Task: estimate the HSE06+BSE result for Ag2TeBr6 (R-3, #148).
Answer: lowest direct exciton binding energy 0.722 eV and lowest dipole-allowed exciton energy 2.387 eV

Q: What does G0W0+BSE give for LiScO2 (I4_1/amd, #141)?
A: The lowest direct exciton binding energy is 0.556 eV and the n at 589 nm including e–h interaction is 1.949.

Task: estimate the HSE06+BSE result for GaNbF6 (Fm-3m, #225).
Answer: lowest direct exciton binding energy 1.960 eV and n at 589 nm including e–h interaction 1.715

Q: What does HSE06+BSE give for Na2TiF6 (P-31m, #162)?
A: The lowest direct exciton binding energy is 3.885 eV, the lowest dipole-allowed exciton energy is 4.072 eV and the n at 589 nm including e–h interaction is 1.593.
When Na2TiF6 (hexagonal, P321) is measured, the refractive index is 1.412 (at 589 nm, along c).

Q: What does HSE06+BSE give for KPF6 (Fm-3m)?
A: The lowest direct exciton binding energy is 3.635 eV, the lowest dipole-allowed exciton energy is 7.242 eV and the n at 589 nm including e–h interaction is 1.299.

Q: What does HSE06+BSE give for Cs2SrS2O8 (R-3m, #166)?
A: The lowest direct exciton binding energy is 1.108 eV and the n at 589 nm including e–h interaction is 1.702.

Task: estimate the HSE06+BSE result for Rb2AgAlCl6 (Fm-3m).
Answer: lowest direct exciton binding energy 0.821 eV and n at 589 nm including e–h interaction 1.884

Q: What does HSE06+BSE give for anatase HfO2 (I41/amd) (+2% uniaxial strain along [001])?
A: The lowest direct exciton binding energy is 0.593 eV, the lowest dipole-allowed exciton energy is 5.856 eV and the n at 589 nm including e–h interaction is 2.070.
In experiments on unstrained HfO2 (phase not stated), the refractive index is 1.95 (infrared).

Task: estimate the HSE06+BSE result for Ca2SnF8 (C2/m, #12).
Answer: lowest direct exciton binding energy 1.656 eV, lowest dipole-allowed exciton energy 5.583 eV and n at 589 nm including e–h interaction 1.532

Task: estimate the HSE06+BSE result for SiO2 (I-42d, #122).
Answer: lowest direct exciton binding energy 1.323 eV and n at 589 nm including e–h interaction 1.539
When SiO2 (quartz, P3121) is measured, the refractive index is 1.54 (natural). When SiO2 (α-quartz, P3121) is measured, the exciton binding energy is 0.6 eV (single crystal, approximate, absorption edge minus first exciton peak).

Q: What does HSE06+BSE give for SiSSe (Cc) (on the lattice of GeSSe)?
A: The lowest direct exciton binding energy is 0.474 eV, the lowest dipole-allowed exciton energy is 3.350 eV and the n at 589 nm including e–h interaction is 2.563.

Q: What does HSE06+BSE give for RbGaH4 (F-43m) (-0.5% biaxial strain in the (111) plane)?
A: The lowest direct exciton binding energy is 1.291 eV, the lowest dipole-allowed exciton energy is 5.090 eV and the n at 589 nm including e–h interaction is 1.845.